Compound, Space group, System, Functional, Remark, Result
cadmium telluride (CdTe), F-43m, "biaxial tension, εxx = εyy, σzz = 0, z ⊥ (111)", DFT (r2SCAN), past the first instability in r2SCAN, ΔV/V0 at 16% biaxial strain 21.6 %; ΔV/V0 at 18% biaxial strain 24.7 %; ΔV/V0 at 20% biaxial strain 28.0 %; ΔV/V0 at 22% biaxial strain 31.3 %; ΔV/V0 at 24% biaxial strain 34.8 %; ΔV/V0 at 26% biaxial strain 38.2 %
iron (Fe), Im-3m, "(123)[11-1] shear loading, all other σij = 0", DFT (PBEsol), -, volume strain εV under 1.4% applied shear strain 0.0 %; volume strain εV under 3.5% applied shear strain 0.0 %; volume strain εV under 7% applied shear strain 0.3 %; volume strain εV under 10.5% applied shear strain 0.7 %; volume strain εV under 14% applied shear strain 1.3 %; volume strain εV under 17.5% applied shear strain 1.8 %
gallium nitride (GaN), P63mc, "ordered Mg-for-Ga substitution (1 per 8 Ga sites), wurtzite-type, uncharged Ga7MgN8 cell in space group P3m1, [0001] tensile loading with all other stresses relaxed to zero", DFT (r2SCAN), "run without spin, though a magnetic state lies lower at the highest stress", volumetric strain at a tensile strain of 1% 0.5 %; volumetric strain at a tensile strain of 2.5% 1.3 %; volumetric strain at a tensile strain of 5% 2.9 %; volumetric strain at a tensile strain of 7.5% 4.6 %; volumetric strain at a tensile strain of 10% 6.5 %; volumetric strain at a tensile strain of 12.5% 8.6 %
HfSi2, Cmcm, "C49 structure, axes c < a < b, in tension along [010], other stresses relaxed", DFT (r2SCAN), -, volumetric strain at a tensile strain of 1% 0.6 %; volumetric strain at a tensile strain of 2.5% 1.5 %; volumetric strain at a tensile strain of 5% 2.9 %; volumetric strain at a tensile strain of 7.5% 4.4 %; volumetric strain at a tensile strain of 10% 5.8 %; volumetric strain at a tensile strain of 12.5% 7.3 %